Within r2SCAN+rVV10, the etch step *AlF + *O + HF(g) + HF(g) → *AlF-F + *O-H + HF(g), where F is shared with Al (HF splitting its H-F bond over AlF and O, with a second HF as the proton's relay) on fluorinated alpha-phase Al$_2$O$_3$(1$\bar{1}$02) carrying 8.2 on-top F and 8.2 bridging F per nm² (at a site with one Al that starts bonded to O at 1.83, O at 1.85, O at 1.88, O at 1.94, O at 2.00 and F at 1.93 Å, 1.22 nm² cell) (remark: the saddle covers only a later part of the step; the surface is metastable, as it has a lower form) is found to have a Al-F distance at the transition state (a bond that the reaction forms) of 2.72 Å, a F-H distance at the transition state (a bond that the reaction forms) of 1.54 Å, a O-H distance at the transition state (a bond that the reaction forms) of 0.99 Å, a transition-state F-H bond length, shorter of the two bonds broken of 0.97 angstrom and a F-H distance at the TS (longer of the two bonds cleaved) of 1.85 angstrom.